Simulation summary

r²SCAN gives interstitial O at the (112)[1-10] symmetric tilt grain boundary in C11b WSi2 (most stable interstitial site that displaces no host atom, one solute atom per 0.82 nm²) (remark: not checked against measurements) a segregation energy from an interstitial site in bulk WSi2 (negative if bound) of -1.93 eV.